Calculated properties

According to DD-PBE0 on HSE06 geometries, Au_Hf in m-hafnium oxide (charge +2, spin 1/2, about C1 symmetry, nucleus: Hf with 7 O at 2.02 to 2.24 Å, 2.15 Å from the atom with the most spin) (remark: the isotropic part lacks core polarization) has an A_iso(¹⁷⁷Hf) of -17.7 MHz and a ¹⁷⁷Hf dipolar HFC A_dip (A∥ = A_iso + 2A_dip) of -0.61 MHz.